crystal	symmetry	method	E_f [eV/atom]	lab value
Ba₃Al₅	P6₃/mmc	r2SCAN meta-GGA	-0.29	-
LiThRh2	P4/mmm	r2SCAN meta-GGA	-0.72	-
Y₂Tc₃Os	P6₃/mmc	r2SCAN meta-GGA	-0.24	-
Ag2GaAlO4	C2/m	r2SCAN meta-GGA	-1.80	-
ZrMoMn	Imma	r2SCAN meta-GGA	-0.11	-
black P	Cmce	r²SCAN+rVV10	0.00	P (red, triclinic): formation enthalpy = -17.6 kJ/mol (298 K)
Sr2ZnF2	I4/mmm	r2SCAN meta-GGA	-2.51	-
ZnSiSb2	I-42d	r²SCAN+rVV10	0.00	-
MgCd₂O₃	Cmc2₁	r2SCAN meta-GGA	-1.75	-
InAl2P3	Cc	HSE06 hybrid DFT	-0.60	-
KLaSiSe₄	P2₁	r2SCAN meta-GGA	-1.51	-
Ti3SnO8	Cmmm	r²SCAN+rVV10	-2.99	-
Sc₇Ni₂Te₂	Imm2	r2SCAN meta-GGA	-0.69	-
Pr₂Co₁₅Al₂	R3̄m	r2SCAN meta-GGA	-0.07	-
GaTiTaO6	P42nm	r²SCANh	-2.90	-
Ti₃Zn₂Al₂	I4/mmm	r2SCAN meta-GGA	-0.35	-